Calculated properties

crystal & space group & theory & electronic DOS in a window of about ±0.4 eV centered on the Fermi energy [states/eV per atom] \\
\hline
Ag12In3Bi & Im-3m & vdW-DF-C09 & 0.306 \\